DFT results

ZrSi2 in Cmcm, free-standing 0.42 nm diameter [100] nanowire, 3 atoms per repeat, as ZrSi2 by PBEsol on rescaled r2SCAN geometries (remark: another spin state competes) -> maximum magnetic moment per atomic site 0.70 μB, lowest signed atom-resolved magnetic moment (positive along the largest moment) 0.00 μB, sum of local magnetic moments per 3-atom cell 0.71 μB